[PBE+U] cobalt copper iron oxide (CoCuFe4O8) (F-43m) (remark: doubtful: it includes the strain energy of another functional's geometry): energy of mixing from CuFe2O4 and CoFe2O4 in the I41/amd structure = 3.428 meV/atom